r²SCAN predicts that Eu2FeH6 [Fm-3m] (remark: without LO-TO splitting) has a highest Γ-point phonon frequency of 1619 cm⁻¹.
r2SCAN+D3(BJ)-ATM gives Sr2LuWO6 (strontium lutetium tungsten oxide) [C2/m] a formation enthalpy of -3.15 eV atom⁻¹.
r²SCAN gives CaCdZn2Te4 (calcium cadmium zinc telluride) [P-4m2] a conduction-band effective mass of 0.15 m₀.
GGA-PBEsol gives HfPdTe4 (hafnium palladium telluride) [P-3m1] (remark: doubtful) a direction-averaged Drude plasma frequency of 2.813 eV, an unscreened plasma energy in the basal plane of 3.093 eV and an ωp ∥ c of 2.149 eV.
DFT-LDA gives AlAg2BSe4 [I-4] a conduction-band effective mass of 0.13 m₀.
GGA-PBEsol gives Hf2ZnAl3 [R-3m] a formation enthalpy of -0.45 eV atom⁻¹.
HSE predicts that trisilver phosphate (Ag3PO4) [P-3m1] (+1% uniaxial strain along [11-20]) has a calculated Eg^dir of 2.391 eV, a strain energy of 0.297 meV per atom and a uniaxial normal stress (compression negative) of 0.650 GPa.
GGA-PBEsol predicts that intermetallic LaCu [P6_3/mmc] has a mean atomic volume of 24.1 Å³ per atom.